Calculated properties

- BaSrAl2Ga2O8 (P-3): rMS-RPBEl formation energy -2.53 eV per atom
- BaSrWMoO8 (I-4): HSE06 formation energy -2.62 eV per atom
- In4B2N4AsP (Cm): r2SCAN formation energy -0.18 eV per atom
- Zr2InAl (P4/mmm): SCAN formation energy -0.51 eV per atom
- ZrGe5N8 (R-3m): LDA formation energy -0.51 eV per atom
- Cd5S2Se2Te (R3m): TM formation energy -0.49 eV per atom
- HfNi6Ga (P4/mmm): LDA formation energy -0.48 eV per atom
- TiMoPtCu (Pmmm): HSE06 (remark: doubtful: it includes the strain energy of another functional's geometry) formation energy -0.29 eV per atom